First-principles data

Formula & Space group & Theory & Enthalpy of formation [eV atom⁻¹] \\
\hline
SnSiO$_4$ & Cmmm, No. 65 & MACE-MPA-0 (machine-learned potential) & -2.18 \\
Mg4As2N & I4/mmm & PET-OMat-S (machine-learned potential) & -0.58 \\
MgCdZn$_4$O$_6$ & P3, No. 143 & DFT (r2SCAN) & -1.79 \\
Sr$_4$Al$_6$O$_{12}$S & I$\bar{4}$3m, No. 217 & DFT (PBEsol) & -3.04 \\